Computed values

r2SCAN-D4//ωB97X-D3(BJ) run on gas-phase reaction HfCpCl3 + SiH(OSiH3)3 → Hf(Si(OSiH3)3)CpCl2 + HCl, second reactant: a molecular model of a hydride; surface modeled: silica (remark: not checked against measurements; another of the model's groups binds in the highest saddle, which may lie too low) finished: enthalpy of the singlet transition state relative to the separated reactants at 298 K = 199.6 kJ/mol
rev-vdW-DF2 run on scission of CH3CH2CH2CH* into CH3CH2CH2C* and H* on γ-TiAl(110) terminated by Al (remark: not checked against measurements) finished: energy of reaction with all species adsorbed separately = -0.39 eV
rev-vdW-DF2 run on atomic H coadsorbed with 15.7 preadsorbed Si atoms per nm² on Ru(0001), simulation cell of 1.59 nm² in the surface plane (remark: the search may have missed a lower arrangement of the layer) finished: adsorbate net charge from Bader charge analysis = -0.60 e, change in surface work function after adsorption = -0.09 eV, top harmonic vibrational frequency of the adsorbed species = 2057 cm-1
optB88-vdW//rev-vdW-DF2 run on the reaction CHNH2* → CNH2* + H* on Al/Sc-terminated Al3Sc(111) (remark: the same calculation in rev-vdW-DF2 missed its lab check) finished: activation barrier relative to the adsorbed reactant = 1.32 eV